Q: What does r2SCAN+rVV10 give for BaDyAgTe3 in Cmcm (temperature: 300)?
A: The phonon thermal conductivity along the c axis at 300 K from r2SCAN Boltzmann transport calculations is 1.23 W/(m K).